DFT results

C17H17NO3 (P21/m) / r²SCAN+rVV10 / b-axis hole mass mh,b: 2.1 m_0 / hole effective mass along [101]: 2.4 m_0
Cm4O3Br4 (Pmm2) / r²SCAN+rVV10 / b-axis hole mass mh,b: 1.9 m_0 / hole effective mass along the a axis: 2.4 m_0
monoclinic RbK₂PdF₆ (P2₁/c) / r2SCAN / valence-band hole effective mass at an angle of 5° to the reciprocal axis c*: 4.9 m_0
trigonal Cs₂Gd₂SeS₃ (P3m1) / r²SCAN+rVV10 / valence-band hole effective mass within the ab plane: 0.75 m_0
orthorhombic MgSO₃ (Pnma) / r2SCAN / hole effective mass along the c axis: 2.7 m_0 / b-axis hole mass mh,b: 20 m_0
orthorhombic MgPtO₃ (Cmcm) / r2SCAN / hole effective mass along the c axis: 1.7 m_0 / hole effective mass along the a axis: 1.9 m_0 / b-axis hole mass mh,b: 16 m_0
orthorhombic Li₈P₂S (Immm) / r2SCAN / hole effective mass along the a axis: 0.30 m_0 / b-axis hole mass mh,b: 1.1 m_0 / hole effective mass along the c axis: 14 m_0
trigonal Ra₃SeS₂ (P3̄m1) / r²SCAN+rVV10 / valence-band hole effective mass within the ab plane: 1.3 m_0 / hole effective mass along the c axis: 1.4 m_0
rhombohedral FrSr₂AtO₆ (R3) / r2SCAN / valence-band hole effective mass within the ab plane: 13 m_0 / hole effective mass along the c axis: 22 m_0
orthorhombic LiAlS₂ (Pna2₁) / r2SCAN / hole effective mass along the c axis: 1.9 m_0 / hole effective mass along the a axis: 2.3 m_0 / b-axis hole mass mh,b: 4.3 m_0
RuSbO4 (P21/c) / r2SCAN / mh* (7° from c): 3.0 m_0 / hole effective mass at 7° from the normal to the bc plane: 6.0 m_0 / b-axis hole mass mh,b: 10 m_0
MnTaO4 (P-1) / r²SCAN+U / hole effective mass at 10° from [101]: 1.6 m_0 / effective mass of holes at 20° to the ac-plane normal: 4.4 m_0 / hole effective mass at 26° from [11̄1̄]: 15 m_0
SbP2O7 (P21) / r2SCAN / hole effective mass at 2° from [101̄]: 1.4 m_0 / b-axis hole mass mh,b: 1.6 m_0 / hole effective mass at 23° from [101]: 21 m_0
rhombohedral Na₃PbF₆ (R3) / r2SCAN / valence-band hole effective mass within the ab plane: 7.5 m_0 / hole effective mass along the c axis: 5.8 m_0
orthorhombic RbNb₃O₆(TeO₃)₂ (Pbcm) / r2SCAN / hole effective mass along the a axis: 2.1 m_0 / b-axis hole mass mh,b: 8.9 m_0
RbLiCoCl4 (P21/m) / r²SCAN+U+rVV10 / b-axis hole mass mh,b: 1.3 m_0 / mh* (4° from c): 39 m_0
orthorhombic Fe₄TeSe₃ (Amm2) / r²SCAN+rVV10 / b-axis hole mass mh,b: 1.1 m_0 / hole effective mass along the a axis: 1.2 m_0 / hole effective mass along the c axis: 40 m_0
rhombohedral RbDyS₂ (R3̄m) / r²SCAN+rVV10 / valence-band hole effective mass within the ab plane: 0.61 m_0 / hole effective mass along the c axis: 4.3 m_0
triclinic CaCuP₂O₇ (P1̄) / r2SCAN / hole effective mass at 16° from [110]: 20 m_0 / mh* (19° from c): 26 m_0 / hole effective mass at 19° from [11̄0]: 43 m_0
K2TlGaCl4 (P2/m) / r²SCAN+rVV10 / hole eff. mass (2° from a): 4.0 m_0 / b-axis hole mass mh,b: 6.7 m_0 / valence-band hole effective mass at an angle of 2° to the reciprocal axis c*: 15 m_0
Cs2Na2NpS4 (C2/m) / r²SCAN+rVV10 / b-axis hole mass mh,b: 2.0 m_0 / mh* (2° from c): 16 m_0 / hole effective mass at 2° from the normal to the bc plane: 27 m_0
trigonal AgCdAlF₆ (P3̄1c) / r2SCAN / valence-band hole effective mass within the ab plane: 8.4 m_0 / hole effective mass along the c axis: 6.4 m_0
BaSeO4 (Pnma) / r2SCAN / b-axis hole mass mh,b: 3.1 m_0 / hole effective mass along the c axis: 7.0 m_0 / hole effective mass along the a axis: 17 m_0
LaAg2MnCl8 (P-1) / r²SCAN+U+rVV10 / hole effective mass at 23° from the normal to the bc plane: 1.9 m_0 / hole effective mass at 8° from [101̄]: 4.0 m_0 / hole effective mass at 15° from the b axis: 8.2 m_0
monoclinic CaAuBr₄ (P2₁/c) / r²SCAN+rVV10 / hole effective mass at 25° from the normal to the bc plane: 2.6 m_0 / hole effective mass at 6° from [101̄]: 3.6 m_0 / b-axis hole mass mh,b: 20 m_0
monoclinic CaBi₂O₄ (C2/c) / r2SCAN / mh* (9° from c): 4.5 m_0 / hole effective mass at 9° from the normal to the bc plane: 8.3 m_0 / b-axis hole mass mh,b: 10 m_0
Dy2Mo3O10(SeO3)2·H2O (P21/m) / r2SCAN / hole effective mass along the a axis: 2.8 m_0 / b-axis hole mass mh,b: 3.7 m_0
orthorhombic CsF·2H₂O (Pmc2₁) / r²SCAN+rVV10 / hole effective mass along the c axis: 6.2 m_0 / hole effective mass along the a axis: 20 m_0 / b-axis hole mass mh,b: 27 m_0
tetragonal GdYO₂Cl₂ (P4mm) / r2SCAN / valence-band hole effective mass within the ab plane: 1.5 m_0 / hole effective mass along the c axis: 4.2 m_0
rhombohedral CsPb₂NpO₆ (R3) / r2SCAN / valence-band hole effective mass within the ab plane: 1.8 m_0 / hole effective mass along the c axis: 1.5 m_0
C6H14Cl2FeNO5 (P-1) / r²SCAN+rVV10 / hole effective mass at 8° from the b axis: 36 m_0
Ga3O3(AsO4) (R3m) / r2SCAN / valence-band hole effective mass within the ab plane: 5.2 m_0 / hole effective mass along the c axis: 6.7 m_0